- ordered Ga₀.₂₅Al₀.₇₅As (space group Amm2): r2SCAN theoretical band gap 1.5 eV; vs experiment: Ga0.25Al0.75As (alloy, F-43m): band gap 2.0 eV (300 K, indirect, Schottky barrier photoresponse)
- ordered SnSe₁.₅S₀.₅, free-standing 2D crystal: LAK theoretical band gap 1.3 eV
- Nb2CoCu (space group P4/mmm): r2SCAN density of states within about 0.2 eV of the Fermi level 0.494 states/eV per atom, mean Fermi velocity 4.308 10⁵ m/s, spin polarisation near the Fermi level 5.90 %, largest spin moment on one atom 1.763 μB
- NiCo₃Si₄ (space group R3): PBEsol volume 11 Å³/atom
- SnMo₃Te₈ (space group Pmm2): PET-MAD-S 1.6 (machine-learned potential) (remark: doubtful: it includes the strain energy of another functional's geometry) energy of formation -0.1 eV/atom
- ordered SnS₁.₅Se₀.₅ (space group P3m1), +3% biaxial strain parallel to (112̄0): PBE+D3(BJ) energy relative to the unstrained cell 9.590 meV/atom, mean in-plane stress, positive in tension 2.082 GPa
- Ga₆N₅P (space group P3m1): PBEsol density of states within about 0.4 eV of the Fermi level 0.051 states/eV per atom
- Ga₄Al₂P₃Bi₃ (space group P4̄m2): PBE density 5.494 g/cm³, mean distance to the nearest neighbour 2.526 Å, lattice constant a 4.201 Å, lattice constant c 18.03 Å, mean distance from the Bi site to its 4 nearest neighbours 2.708 Å
- Co₂P (space group Fm3̄m): PBEsol (remark: without LO-TO splitting) top optical phonon 421 cm-1
- ordered In₀.₇₅Ga₀.₂₅Te (space group I422): LDA (remark: without LO-TO splitting) top optical phonon 188 cm-1
- GaYN₂ (space group P3m1), at a pressure of 3 GPa: GW (G0W0 from PBEsol) theoretical smallest direct gap 1.825 eV
- In₄TeSe₂S (space group R3m): PET-MAD-S 1.6+D3(BJ) (machine-learned potential) shear modulus (Hill average) 15.38 GPa, Young's modulus (Hill average) 39.21 GPa, elastic constant C11 66.91 GPa, elastic constant C12 22.49 GPa, elastic constant C13 13.70 GPa, elastic constant C33 39.28 GPa
- HgLi₄GeO₄ (space group C2/m), at a pressure of 3 GPa: PBEsol lattice constant a 12.60 Å, lattice constant b 2.891 Å, lattice constant c 5.792 Å, density 5.904 g/cm³, mean distance to the nearest neighbour 1.912 Å, shortest distance from Hg to its first shell of neighbours 1.999 Å
- TiLi₈O₆ (space group R3̄): LDA theoretical band gap 3.5 eV
- SnCs₂GeI₆ (space group P4/m), uniaxially strained by -1% along [100]: PET-OMAD-S (machine-learned potential) energy relative to the unstrained cell 0.231 meV/atom, uniaxial stress, positive in tension -0.172 GPa
- MgLa2TiO6 (space group P21/c), +0.8% uniaxial strain along [100]: PBEsol (remark: doubtful) hole mass (harmonic mean over directions) 1.129 m_e
- cubic PbBaO₃ (space group Pm3̄m): PBE (remark: doubtful) density of states within about 0.2 eV of the Fermi level 0.154 states/eV per atom
- Sn₂AlLiO₆ (space group R3), -1.2% biaxial strain parallel to (0001): SevenNet-l3i5 (machine-learned potential) energy relative to the unstrained cell 3.297 meV/atom, mean in-plane stress, positive in tension -4.079 GPa
- InB₃N₂P₂ (space group Cm): revPBE+D3(BJ) density of states within about 0.2 eV of the Fermi level 0.152 states/eV per atom
- CuCl, free-standing 2D crystal: LDA ionization energy 5.6 eV
- ordered Cd₀.₅Zn₀.₅O (space group P3m1), +2.4% biaxial strain parallel to (0001): PBE volume 15 Å³/atom
- FeGa2Te4 (space group P-42m): PBE lattice constant a 5.974 Å, lattice constant c 6.095 Å, density 5.386 g/cm³, mean distance to the nearest neighbour 2.623 Å
- CaCO₃ (space group Pnma): PBEsol+D3 (remark: doubtful) hole mass (harmonic mean over directions) 2.696 m_e
- RhCo (space group P2₁/m), lattice fixed to that of CoFe: revPBE density of states within about 0.2 eV of the Fermi level 1.433 states/eV per atom, spin polarisation near the Fermi level 15.50 %, largest spin moment on one atom 1.460 μB